Simulation summary

- Ra₂CaOsO₆ (radium calcium osmium oxide) (No. 225): DFT (r2SCAN) bulk modulus K 120 GPa
- TaVB4 (P6/mmm): r²SCAN+rVV10 bulk modulus K 280 GPa
- CHf₂Sn MAX phase: DFT (r2SCAN) bulk modulus K 148 GPa; vs measured: bulk modulus 169 GPa (MAX phase)
- Sc₆In₃O₂ (scandium indium oxide) (No. 139): r²SCAN+rVV10 bulk modulus K 84 GPa
- delafossite CuO₂Sc (No. 166): DFT (r2SCAN) bulk modulus K 150 GPa
- Nd₃Mg₄Ga₄ intermetallic (No. 71): DFT (r2SCAN) bulk modulus K 59 GPa
- Hf₆Os₇Al₁₆ intermetallic (No. 225): DFT (r2SCAN) bulk modulus K 176 GPa
- Ti2WIn (Fm-3m): DFT (r2SCAN) bulk modulus K 159 GPa